Calculated properties

crystal & space group & functional & calculated band gap E$_g$ [eV] \\
\hline
SnGe7Si2 & P21 & HSE06 & 0.62 \\
Tl2CdZnF6 & P2/c & HSE06 & 3.80 \\
AlSbO3 & R-3 & HSE06 & 3.83 \\
Cu$_{16}$Y$_7$LiO$_{32}$ & P2 & HSE06 & 1.32 \\
V$_{12}$Ag$_{11}$IF$_{72}$ & Pm & r2SCAN & 0.81 \\
PdSiSe & Pca2$_1$ & G0W0 with spin-orbit coupling & 0.63 \\
Zr$_5$Sc$_2$O$_{13}$ & R3 & HSE06 & 5.63 \\
Pt$_2$Ni$_6$Fe & C2/m & r2SCAN & 0.00 \\